Computed values

optB86b-vdW gives cinnabar (HgS) (P3221) a calculated band gap of 1.04 eV. Experiment gives it a band gap of 2.0 eV (α (cinnabar, hexagonal)).
TPSS predicts that a SnGeSeTe(110) slab (P4mm, No. 99) (11.8 Å slab) (remark: doubtful: it includes the strain energy of another functional's geometry) has a surface energy per unit area of 0.12 J m-2.
ADP (force field) gives a hcp nickel(0001) slab (12.1 Å slab) a surface energy per unit area of 1.92 J m-2. In experiments on Ni (Fm-3m), the mean surface energy is 2.3 J/m².
GGA-PBEsol predicts that an alpha-cristobalite silica(100) slab (7.6 Å slab) has a surface energy per unit area of 0.49 J m-2. As measured, SiO2 (phase not stated) has a mean surface energy of 0.307 J/m² (silica).
LDA predicts that LaYH6O6 (P-6, No. 174) has a hole conductivity effective mass (directional harmonic mean) of 0.953 m₀ and a mixing energy relative to LaH3O3 and YH3O3 in the P63/m structure of 11.16 meV atom⁻¹.
r²SCAN predicts that a ThCo2Si2(100) slab (I4/mmm, No. 139) (8.0 Å slab) has a work function of 4.09 eV.
GGA-PBEsol gives an InGaAlAs3(010) slab (Imm2, No. 44) (10.3 Å slab) a surface energy per unit area of 0.67 J m-2.
LDA predicts that neutral Mo on the Ta site (Mo_Ta) in TaMoS2Se2 (P3m1, No. 156) (-1.5% biaxial strain in the (0001) plane, 24-atom supercell) has a density of states within about 0.4 eV of the Fermi energy of 0.318 states/eV per atom.
GGA-PBE gives an ordered Mg0.75Zn0.25O(110) slab (P4/mmm, No. 123) (6.4 Å slab) an electron affinity χ of 2.60 eV.
GGA-PBEsol predicts that a sheet of WMoS3Se (Cm) (1 layer) (remark: doubtful: it includes the strain energy of another functional's geometry) has an enthalpy of formation of -0.87 eV/atom.
r²SCAN gives N-site C (C_N) (site 2 of 3) in ordered Ta0.8Nb0.2N (P-6m2, No. 187) (5% C-doped) an a of 2.945 Å, a lattice parameter c of 14.40 Å, an average distance from the impurity site to the 6 nearest atoms of 2.222 Å and a volume change per atom of 0.275 %.
GGA-PBEsol gives CsCNO (Pnma, No. 62) an atomic volume of 23.4 Å³ per atom.
WC predicts that Ba substituting for La in LaIr3B2 (P6/mmm) (25% Ba) has a density of states within about 0.4 eV of the Fermi energy of 0.311 states/eV per atom.
HSE predicts that the (001) surface plane of silver pertechnetate (AgTcO4) (I4_1/a, No. 88) (11.1 Å slab) has a calculated minimum direct band gap of 2.315 eV.
r2SCAN+D3(BJ) predicts that a sheet of W2S3Te (Pmn21) (3 layers) has an energy of cleavage of 0.56 J m-2.
r²SCAN predicts that N-site O (O_N) (site 4 of 4) in YSc6N7 (R-3m, No. 166) (14.3% O-doped) has a density of states within about 0.4 eV of the Fermi energy of 0.137 states/eV per atom.
PBEsol+D3 predicts that a nanosheet of TlGaSeTe (R3m, No. 160) (thickness of 2 layers) has an energy of cleavage of 0.46 J m-2.
LAK gives a neutral Al self-interstitial (Al_i) in D019 yttrium trialuminide (P6_3/mmc, No. 194) (24-site supercell, μ_Al at the Al-rich limit) (remark: doubtful: it includes the strain energy of another functional's geometry) a defect formation energy of 4.21 eV.
r²SCAN predicts that Pt2Sn3 (P6_3/mmc, No. 194) has a density of states within about 0.2 eV of the Fermi energy of 0.307 states/eV per atom.
GGA-PBEsol gives a CoNi2Al3(10-10) slab (P-3m1, No. 164) (10.5 Å slab) a nearest-neighbor distance averaged over all atoms of 2.408 Å, a film thickness (nucleus to nucleus) of 9.239 Å and a smallest interatomic separation of 2.309 Å.
r²SCAN predicts that the (010) surface of NbW (Cmmm) (15.9 Å film) (remark: doubtful: it includes the strain energy of another functional's geometry) has a surface energy per unit area of 2.82 J m-2.
PET-OMat-S (machine-learned potential) predicts that Ti-site Zr (Zr_Ti) in TiCrCo4 (F-43m, No. 216) (1 in every 4 substituted) has a ΔE_sub of -0.19 eV.
GGA-PBEsol gives a SrCa2MgPb2(100) slab (Pmn2_1, No. 31) (7.6 Å slab) an electron affinity χ of 2.86 eV.
rVV10 predicts that a neutral Te monovacancy (V_Te) (site 1 of 4) in ordered Mo0.5W0.5Te2 (P-1, No. 2) (24-atom supercell, elemental reference states) has a defect formation energy of 2.73 eV.